DFT results

Q: What does HSE06 give for ZnSnF6 in R-3?
A: The theoretical lowest direct bandgap is 6.40 eV.

Q: What does the RPA on formation and cohesion (on r2SCAN's orbitals) give for B27 iron monoboride?
A: The RPA cohesive energy is 5.15 eV/atom and the formation energy E_f at the RPA level is -0.242 eV/atom.
Measurements on FeB (Pnma) find a formation enthalpy of -71.13 kJ/mol (298 K).

Q: What does r²SCAN give for wurtzite lithium bromide (112̄0)?
A: The surface energy γ is 0.21 J m⁻².

Task: estimate the r2SCAN+rVV10 result for tetragonal AgI₄In in I4̄.
Answer: heat of formation -0.50 eV/atom

Q: What does r²SCAN give for orthorhombic Cu₂STe in Pca2₁?
A: The crystal density is 6.41 g cm⁻³, the decomposition energy ΔEd (compound minus competing phases) is 122 meV per atom and the crystal binding energy relative to isolated atoms is 3.32 eV/atom.

Task: estimate the HSE06 result for triclinic O₉YZr₄ in P1.
Answer: theoretical lowest direct bandgap 1.07 eV

Q: What does r²SCAN give for hexagonal GeHf₂Mn₃ (0001) in P6₃/mmc?
A: The surface energy γ is 2.39 J m⁻².

Q: What does r2SCAN+rVV10 give for tetragonal Bi₄Ti₅ in I4/m?
A: The maximum magnetic moment on an individual atom is 1.10 Bohr magnetons, the μ0M is 0.30 T, the magnitude of the spin polarization at the Fermi level is 6 % and the lowest energy among non-FM spin configurations, referenced to FM is 6 meV per magnetic atom.